First-principles data

Crystal & Space group & System & Method & Result \\
\hline
MgHf2O5 & Cmcm & - & HISS & calculated band gap 7.30 eV \\
ordered Sn0.5Ge0.5Se2 & C2 & under uniaxial strain of -3% in the [100] direction & DFT (PBEsol) & volume 28.1 Å³ per atom \\
K3SbS2Se2 & Fmm2 & - & DFT (r2SCAN) & hole mass (harmonic mean over directions) 1.315 m_e; highest zone-centre vibration of the computed cell 367.9 cm⁻¹ \\
Pb2CdSnTe4 & P4mm & -2.4% biaxial strain parallel to (110) & hybrid DFT (HSE06) & calculated band gap 0.00 eV \\
Mg6ZnAl & Pm-3 & - & hybrid DFT (HSE06) & lowest optical phonon at the zone centre (negative if imaginary) 80.92 cm⁻¹ \\
MgSO4 (magnesium sulfate) & I-4 & - & DFT (PBEsol) & lowest optical phonon at the zone centre (negative if imaginary) 80.59 cm⁻¹ \\
TiNb2Ir9 & P-3m1 & - & DFT (PBEsol) & density of states within about 0.4 eV of the Fermi level 0.489 states/eV per atom; shear modulus (Hill average) 217.9 GPa; Young's modulus (Hill average) 539.5 GPa; highest zone-centre vibration of the computed cell 251.3 cm⁻¹; energy of mixing from TiIr3 and NbIr3 in the Pm-3m structure -10.23 meV/atom; Poisson's ratio (Hill average) 0.238 \\
ordered Mg0.2Cd0.4Zn0.4Te & R3m & - & DFT-LDA & hole mass (harmonic mean over directions) 0.215 m_e \\